First-principles data

Compound	Case	Method	Remark	Co-O distance in the transition state (breaking bond) [Å]	Magnitude of the transition state's imaginary frequency (rigid slab) [cm-1]	Net Bader charge on the adsorbate in the transition state [e]	Zero-point correction to the forward barrier [eV]
reaction Co(acac)2* → Co(acac)* + acac* on Co/Si-terminated CoSi(100) precovered with 14.1 Si per nm²	1.56 nm² cell, acac: acetylacetonate	rev-vdW-DF2	the surface itself rearranges; DFT didn't follow the whole path	2.01	45	-2.29	-0.06